DFT results

## CrSnSbO6 (#102)
r2SCAN+U shifted to the HSE06 gap results
refractive index extrapolated to infinite wavelength: 2.00
ε∞: 4.01
n at 589 nm: 2.04
long-wavelength Δn: 0.115
birefringence value (Δn) at λ = 589 nm: 0.120
Vd: 35

## Ba3Ga2As4 (#15)
r2SCAN+rVV10 shifted to the HSE06 gap results
refractive index extrapolated to infinite wavelength: 3.13
ε∞: 9.78
n at 589 nm: 4.02
long-wavelength Δn: 0.192
birefringence value (Δn) at λ = 589 nm: 0.374
direct-transition absorption onset at α = 1 × 10⁴ cm⁻¹: 1.78 eV